First-principles data

4H-silicon carbide, Sc-H pair (Sc_Si–H_i), k-type Si site, M = 1 μB (q = -1), M = 0 μB (q = -2), metastable structure at q = -1; HISS (remark: one charge is never the lowest (negative U); such values missed their lab check); E_em for electron capture at q = -1 (vertical, if radiative): 1.00 eV; vertical excitation energy from the defect level to the CBM, initial charge state -2: 2.71 eV; classical (Franck-Condon) emission energy for radiative hole capture at charge -2: 0.97 eV; vertical photoionization energy for hole emission from charge state -1: 2.68 eV